Simulation summary

Crystal & Space group & System & Theory & Remark & Result \\
\hline
MnGe$_4$S$_5$ & I4, tetragonal & at the lattice parameters of MnGe$_4$Se$_5$ & HISS & - & net magnetic moment 0.50 μB/atom \\
Ag$_3$Pt$_3$La$_2$ & Amm2, orthorhombic & - & MACE-MPA-0 (machine-learned potential) & without LO-TO splitting & highest zone-center phonon frequency 138 cm-1 \\
Al$_3$In$_3$As$_2$Sb$_4$ & P3m1, trigonal & at the lattice parameters of Ga$_3$Al$_3$As$_2$Sb$_4$ & DFT-r2SCAN & - & bulk modulus 82 GPa \\
AlCoRuZr & F-43m, cubic & at the lattice parameters of ZrRuCoGa & DFT-HSE06 & - & net magnetic moment 0.00 μB/atom \\
TaNbSi$_3$C$_5$ & P3m1, trigonal & - & DFT-r2SCAN & - & volume 11.9 Å³/atom \\
AgPt$_6$Fe & P4/mmm, tetragonal & - & MACE-MPA-0 (machine-learned potential) & - & elastic constant C44 93.69 GPa; Poisson's ratio (Hill average) 0.348; longitudinal speed of sound in a polycrystal 4.150 km/s; transverse speed of sound in a polycrystal 2.004 km/s; elastic Debye temperature 269.5 K \\
Hg2TeS & P4/mmm & - & DFT-r2SCAN & - & density of states within about 0.2 eV of the Fermi level 0.477 states/eV per atom; mean Fermi velocity 6.217 10⁵ m/s \\
Hf2Pt2S3Se5 & Pm & - & DFT (LDA) & - & calculated band gap 0.26 eV \\
ZnCu$_3$Ca$_4$ & Pmm2, orthorhombic & - & DFT-r2SCAN & - & volume 24.4 Å³/atom \\
Al$_3$CuCo$_2$ & P4/mmm, tetragonal & +0.75% biaxial strain parallel to (100) & DFT-r2SCAN & - & volume 11.9 Å³/atom \\
MoSnSe$_4$ & Cm, monoclinic & 2 GPa & r²SCAN+rVV10 & - & change in volume -4.666 % \\
SnCa$_2$O$_4$ & Pbam, orthorhombic & +3% biaxial strain parallel to (100) & HSE06+BSE & - & refractive index at 589 nm with excitons 2.042 \\
Hf$_3$SiC & Cmcm, orthorhombic & -0.8% biaxial strain parallel to (001) & DFT-PBEsol & - & density of states within about 0.2 eV of the Fermi level 0.531 states/eV per atom; energy relative to the unstrained cell 2.421 meV/atom; mean in-plane stress, positive in tension -2.714 GPa \\
MoPbF$_6$ & I4/m, tetragonal & - & DFT (LDA) & - & net magnetic moment 0.25 μB/atom \\
SrPdIn3Ga & Cm & -1.5% uniaxial strain along [010] & r²SCAN+rVV10 & - & density of states within about 0.4 eV of the Fermi level 0.367 states/eV per atom \\
RuCo2NiGe2 & P3m1 & - & DFT-PBEsol & - & elastic constant C44 51.63 GPa; Poisson's ratio (Hill average) 0.425; longitudinal speed of sound in a polycrystal 5.233 km/s; transverse speed of sound in a polycrystal 1.886 km/s; elastic Debye temperature 279.8 K \\